When SiH3Cl on Ir(111) precovered with 0.25 ML O in fcc sites, (2×2) cell (coverage 0.98 per nm², intact) is calculated with r2SCAN+rVV10 (remark: at best metastable, as a reacted form is lower in r2SCAN+rVV10), the shortest bond from adsorbate Cl to surface Ir is 2.56 Å, the largest change in Si-Cl bond length on adsorption is 0.060 Å and the largest change in Si-H bond length on adsorption is -0.005 Å.
We ran vdW-DF2 on Cl atom adsorbed on bare IrO2(110) (coverage 0.83 per nm²) (remark: the thin slab distorts) and found that its shortest bond from adsorbate Cl to surface Ir is 2.33 Å.